1. Pd3PtGeSi3 in Pm: DFT (r2SCAN) (remark: doubtful: it includes the strain energy of another functional's geometry) mixing energy relative to Pt4GeSi3 and Pd4GeSi3 in the Pm structure -8.796 meV per atom